Calculated properties

When EuZn3In (space group I4mm) is calculated with DFT-HSE06, the volume per atom is 22 A^3/atom.

We ran optPBE-vdW on PdAuO2 (space group No. 194) and found that its volume per atom is 15 A^3/atom.